Simulation summary

polar orthorhombic (Pca21) Hf0.5Zr0.5O2 with Sc on 6.25% of the cation sites and compensating vacancies on 1.56% of the O sites, (111) film at -3% biaxial strain, one quasi-random Hf15Zr15Sc2O63 cell, uniform polarization reversal through the tetragonal structure
functional: HSE06 on r²SCAN+rVV10 geometries
remark: not checked against measurements; probably an upper bound
ferroelectric switching barrier: 13.6 meV per formula unit

aluminum- and titanium-doped Pca2_1 HfO₂ with the two dopants on 12.5% and 6.25% of the cation sites respectively and 3.12% of the O sites vacant for charge compensation, fully relaxed at zero stress, one Hf₂₆Al₄Ti₂O₆₂ special quasirandom structure, uniform switching path that exchanges the polar and spacer layers
functional: r²SCAN+rVV10
remark: not checked against measurements; the polar phase is strongly distorted
ferroelectric switching barrier: 40.4 meV per formula unit
energy difference between the reversed and initial states at fixed dopant positions: 9.7 meV per formula unit
spontaneous polarization Ps (half the switched charge along c): 41.7 μC/cm²

gadolinium-doped wurtzite GaN (4.17% of cation sites), stress-free, single Ga₄₆Gd₂N₄₈ special quasirandom structure, collective polarization reversal through the hexagonal-BN-like intermediate
functional: r²SCAN+rVV10
remark: not checked against measurements
ferroelectric switching barrier: 458.9 meV per formula unit
energy difference between the reversed and initial states at fixed dopant positions: 0.0 meV per formula unit

wurtzite GaN with Sc on 20.8% of the cation sites, stress-free, one quasi-random Ga38Sc10N48 cell, lowest unconstrained path found for polarization reversal in 48 formula units
functional: r²SCAN
remark: not checked against measurements
ferroelectric switching barrier: 92.6 meV per formula unit

yttrium-doped wurtzite GaN (8.33% of cation sites), (0001) film, εxx = εyy = +2%, single SQS cell (Ga₄₄Y₄N₄₈), lowest unconstrained switching pathway found, 48 f.u. switched
functional: r²SCAN
remark: not checked against measurements
ferroelectric switching barrier: 86.9 meV per formula unit

La-doped polar orthorhombic Hf₀.₅Zr₀.₅O₂ (Pca2₁) with La on 6.25% of cation sites and charge-compensating vacancies on 1.56% of O sites, biaxially strained (0%) (111) film, single Hf₁₅Zr₁₅La₂O₆₃ SQS, coherent polarization reversal through the tetragonal structure
functional: HSE06 on r²SCAN+rVV10 geometries
remark: not checked against measurements; the tetragonal structure is distorted
ferroelectric switching barrier: 53.6 meV per formula unit

scandium-doped wurtzite GaN (16.7% of cation sites), (0001) film, εxx = εyy = +1%, single SQS cell (Ga₄₀Sc₈N₄₈), lowest unconstrained switching pathway found, 48 f.u. switched
functional: LDA
remark: not checked against measurements
ferroelectric switching barrier: 98.4 meV per formula unit

Mg-doped polar orthorhombic ZrO₂ (Pca2₁) with Mg on 3.12% of cation sites and charge-compensating vacancies on 1.56% of O sites, (001) film, εxx = εyy = -1%, single SQS cell (Zr₃₁MgO₆₃), lowest unconstrained switching pathway found, 32 f.u. switched
functional: LDA
remark: not checked against measurements; the path passes a structure below both polar states
ferroelectric switching barrier: 30.1 meV per formula unit

polar orthorhombic HfO₂ (space group Pca2₁), -2% biaxially strained (001) film, homogeneous polarization reversal by polar/spacer layer interchange
functional: r²SCAN
remark: not checked against measurements
ferroelectric switching barrier: 90.0 meV per formula unit
spontaneous polarization Ps (half the switched charge along c): 58.7 μC/cm²

polar orthorhombic (Pca21) Hf0.5Zr0.5O2 with Pb on 6.25% of the cation sites and compensating vacancies on 3.12% of the O sites, stress-free, one quasi-random Hf15Zr15Pb2O62 cell, lowest unconstrained path found for polarization reversal in 32 formula units
functional: PBEsol
remark: not checked against measurements
ferroelectric switching barrier: 30.0 meV per formula unit

scandium-doped wurtzite GaN (8.33% of cation sites), (0001) layer under equibiaxial strain of +2%, one Ga₄₄Sc₄N₄₈ special quasi-random cell, domain-wall-free polarity inversion through the h-BN-like layered structure
functional: r²SCAN
remark: not checked against measurements
ferroelectric switching barrier: 415.7 meV per formula unit
energy difference between the reversed and initial states at fixed dopant positions: 0.0 meV per formula unit

Ba-doped polar orthorhombic HfO₂ (Pca2₁) with Ba on 3.12% of cation sites and charge-compensating vacancies on 1.56% of O sites, biaxially strained (0%) (001) film, single Hf₃₁BaO₆₃ SQS, coherent polarization reversal through the tetragonal structure
functional: HSE06 on r²SCAN+rVV10 geometries
remark: not checked against measurements; the tetragonal structure is distorted
ferroelectric switching barrier: 70.5 meV per formula unit